Calculated properties

Hf₂TiS₄Se₂ in P3m1, trigonal / r²SCAN+D3(BJ) / lowest optical-branch frequency at the BZ center (negative for an imaginary mode): 19.69 cm⁻¹